{"formula": "α-tellurium monoiodide", "xc": "r2SCAN+rVV10", "Bader volume averaged over Te sites [Å^3]": 33.9, "Bader volume averaged over I sites [Å^3]": 44.1}
{"formula": "LaNiPdSi2", "sg": "I-4m2", "xc": "r2SCAN meta-GGA", "Bader volume averaged over La sites [Å^3]": 20.2, "Bader volume averaged over Ni sites [Å^3]": 14.4, "Bader volume averaged over Pd sites [Å^3]": 19.1, "Bader volume averaged over Si sites [Å^3]": 16.5}
{"formula": "CsCuPaTe3", "sg": "Cmcm", "xc": "r2SCAN+rVV10", "Bader volume averaged over Cs sites [Å^3]": 38.6, "Bader volume averaged over Cu sites [Å^3]": 16.6, "Bader volume averaged over Pa sites [Å^3]": 22.8, "Bader volume averaged over Te sites [Å^3]": 44.3}
{"formula": "CuF6LiRb", "sg": "Imma", "xc": "r2SCAN meta-GGA", "Bader volume averaged over Rb sites [Å^3]": 27.9, "Bader volume averaged over Li sites [Å^3]": 2.8, "Bader volume averaged over Cu sites [Å^3]": 6.5, "Bader volume averaged over F sites [Å^3]": 14.3}
{"formula": "Al3Au4Ca2Cu", "sg": "P-4m2", "xc": "r2SCAN meta-GGA", "Bader volume averaged over Ca sites [Å^3]": 14.3, "Bader volume averaged over Cu sites [Å^3]": 15.5, "Bader volume averaged over Au sites [Å^3]": 31.8, "Bader volume averaged over Al sites [Å^3]": 9.2}
{"formula": "BiS3Sc6", "sg": "P21/m", "xc": "r2SCAN meta-GGA", "Bader volume averaged over Bi sites [Å^3]": 42.2, "Bader volume averaged over Sc sites [Å^3]": 15.0, "Bader volume averaged over S sites [Å^3]": 25.3}
{"formula": "Zr3NiPd2Zn3", "sg": "P-62m", "xc": "r2SCAN meta-GGA", "Bader volume averaged over Zr sites [Å^3]": 14.4, "Bader volume averaged over Ni sites [Å^3]": 15.7, "Bader volume averaged over Pd sites [Å^3]": 22.2, "Bader volume averaged over Zn sites [Å^3]": 15.6}
{"formula": "ordered Na0.5Li0.5BaBr3", "sg": "P21/c", "xc": "r2SCAN+rVV10", "Bader volume averaged over Na sites [Å^3]": 8.9, "Bader volume averaged over Li sites [Å^3]": 3.9, "Bader volume averaged over Ba sites [Å^3]": 27.2, "Bader volume averaged over Br sites [Å^3]": 38.8}
{"formula": "La5Sc4In4", "sg": "I4/m", "xc": "r2SCAN meta-GGA", "Bader volume averaged over La sites [Å^3]": 30.3, "Bader volume averaged over Sc sites [Å^3]": 18.2, "Bader volume averaged over In sites [Å^3]": 43.9}
{"formula": "GaHf6Zn5", "sg": "Immm", "xc": "r2SCAN meta-GGA", "Bader volume averaged over Hf sites [Å^3]": 16.7, "Bader volume averaged over Zn sites [Å^3]": 18.3, "Bader volume averaged over Ga sites [Å^3]": 20.7}
{"formula": "Ag2Cl8NiRb3", "sg": "P-3m1", "xc": "r2SCAN+U+rVV10", "Bader volume averaged over Rb sites [Å^3]": 28.2, "Bader volume averaged over Ag sites [Å^3]": 22.6, "Bader volume averaged over Ni sites [Å^3]": 9.8, "Bader volume averaged over Cl sites [Å^3]": 30.8}
{"formula": "Ga12Mg3Pd", "sg": "P4/mmm", "xc": "r2SCAN meta-GGA", "Bader volume averaged over Mg sites [Å^3]": 6.3, "Bader volume averaged over Pd sites [Å^3]": 18.4, "Bader volume averaged over Ga sites [Å^3]": 20.0}
{"formula": "MoFe3Pt4", "sg": "Pmma", "xc": "r2SCAN meta-GGA", "Bader volume averaged over Mo sites [Å^3]": 12.8, "Bader volume averaged over Fe sites [Å^3]": 10.2, "Bader volume averaged over Pt sites [Å^3]": 17.7}
{"formula": "B3SnTa4", "sg": "P63/mmc", "xc": "r2SCAN meta-GGA", "Bader volume averaged over Ta sites [Å^3]": 13.3, "Bader volume averaged over Sn sites [Å^3]": 23.4, "Bader volume averaged over B sites [Å^3]": 12.1}
{"formula": "Ba2Cu3Ge5", "sg": "Ibam", "xc": "r2SCAN meta-GGA", "Bader volume averaged over Ba sites [Å^3]": 24.4, "Bader volume averaged over Cu sites [Å^3]": 16.2, "Bader volume averaged over Ge sites [Å^3]": 21.4}
{"formula": "Bi2ClO4Tl", "sg": "P4/mmm", "xc": "r2SCAN meta-GGA", "Bader volume averaged over Tl sites [Å^3]": 15.1, "Bader volume averaged over Bi sites [Å^3]": 20.1, "Bader volume averaged over Cl sites [Å^3]": 28.6, "Bader volume averaged over O sites [Å^3]": 12.7}
{"formula": "NiPt4Zn5", "sg": "P4/mmm", "xc": "r2SCAN meta-GGA", "Bader volume averaged over Ni sites [Å^3]": 12.4, "Bader volume averaged over Pt sites [Å^3]": 18.1, "Bader volume averaged over Zn sites [Å^3]": 10.3}
{"formula": "Cd2MgO8P2", "sg": "P-1", "xc": "r2SCAN meta-GGA", "Bader volume averaged over Mg sites [Å^3]": 5.5, "Bader volume averaged over Cd sites [Å^3]": 15.4, "Bader volume averaged over P sites [Å^3]": 2.7, "Bader volume averaged over O sites [Å^3]": 15.1}
{"formula": "HK2PZn", "sg": "P21/m", "xc": "r2SCAN meta-GGA", "Bader volume averaged over K sites [Å^3]": 23.3, "Bader volume averaged over Zn sites [Å^3]": 18.7, "Bader volume averaged over P sites [Å^3]": 40.7, "Bader volume averaged over H sites [Å^3]": 15.3}
{"formula": "Fe2Ir5Rh5", "sg": "P-1", "xc": "r2SCAN meta-GGA", "Bader volume averaged over Fe sites [Å^3]": 9.6, "Bader volume averaged over Rh sites [Å^3]": 13.7, "Bader volume averaged over Ir sites [Å^3]": 15.5}
{"formula": "AgGaY", "sg": "Imm2", "xc": "r2SCAN meta-GGA", "Bader volume averaged over Y sites [Å^3]": 16.4, "Bader volume averaged over Ag sites [Å^3]": 24.5, "Bader volume averaged over Ga sites [Å^3]": 21.9}
{"formula": "F10HgPb4", "sg": "R-3m", "xc": "r2SCAN meta-GGA", "Bader volume averaged over Pb sites [Å^3]": 20.8, "Bader volume averaged over Hg sites [Å^3]": 18.1, "Bader volume averaged over F sites [Å^3]": 14.6}
{"formula": "Ga4NiRh2Sr", "sg": "R-3m", "xc": "r2SCAN meta-GGA", "Bader volume averaged over Sr sites [Å^3]": 20.4, "Bader volume averaged over Ni sites [Å^3]": 11.8, "Bader volume averaged over Rh sites [Å^3]": 20.7, "Bader volume averaged over Ga sites [Å^3]": 16.5}
{"formula": "K3Ag2PbF9", "sg": "P-3m1", "xc": "r2SCAN meta-GGA", "Bader volume averaged over K sites [Å^3]": 21.7, "Bader volume averaged over Ag sites [Å^3]": 15.8, "Bader volume averaged over Pb sites [Å^3]": 17.2, "Bader volume averaged over F sites [Å^3]": 16.7}